Computed values

compound & space group & method & Pt-site V$_{zz}$ [×10²¹ V/m²] & asymmetry parameter of the electric field gradient at Pt \\
\hline
NbPtTe5 & Cmcm & r2SCAN+rVV10 & -5.00 & 0.26 \\
AlPt$_{2}$ScCa & #119 & DFT-r2SCAN & -30.0 & 0.98 \\